When ZnSiO3 [Imm2] (started as Cm) is calculated with r2SCAN meta-GGA (remark: without LO-TO splitting), the top zone-centre optical mode is 904 cm^-1.